strontium calcium hafnium oxide (SrCaHf2O6) [Imm2, No. 44] was studied in r2SCAN, where its mean electron effective mass equals 0.69 m_e.
Sn4Ti8ON3 [P-3m1, No. 164] was studied in r2SCAN, where its field gradient Vzz (O) equals -1.33 ×10²¹ V/m², its field gradient's asymmetry (O) equals 0.00, its quadrupole coupling size (O) equals 0.822 MHz and its highest NQR line (O) equals 0.247 MHz.